We ran GGA-PBEsol on Sc3RuAg2 [P4/mmm] (+1% uniaxial strain along [001]) and found that its wavenumber of the lowest-lying optical phonon at the Brillouin zone centre (negative if imaginary) is 77.10 cm^-1.

When Ba3Mg2Cu2As4 [P-3m1] is calculated with PET-OMat-S (machine-learned potential), the wavenumber of the lowest-lying optical phonon at the Brillouin zone centre (negative if imaginary) is 44.72 cm^-1, the lattice thermal conductivity (κ_xx + κ_yy + κ_zz)/3 at 300 K is 2.261 W/(m K), the in-plane (⊥ c) lattice thermal conductivity at 300 K is 2.312 W/(m K), the c-axis κ_lat at 300 K is 2.158 W/(m K) and the Tr(κ_L)/3 at 300 K with zero isotopic mass variance is 2.281 W/(m K).

We ran GGA-PBEsol on Zr2N [R-3m] and found that its wavenumber of the lowest-lying optical phonon at the Brillouin zone centre (negative if imaginary) is 163.4 cm^-1.

When NbTi5C6 [P-3m1] is calculated with HISS, the wavenumber of the lowest-lying optical phonon at the Brillouin zone centre (negative if imaginary) is 115.2 cm^-1.